DFT results

Task: estimate the rev-vdW-DF2 result for a neutral Te-on-Se antisite (site 1 of 2) in WSeTe (P-6m2) (36-atom cell, from the pure elements).
Answer: formation energy 0.68 eV

Task: estimate the AM05 result for a neutral aluminum antisite on the indium site in AlInPAs (P3m1) (36-atom cell, from the pure elements) (remark: doubtful: it includes the strain energy of another functional's geometry).
Answer: formation energy -0.66 eV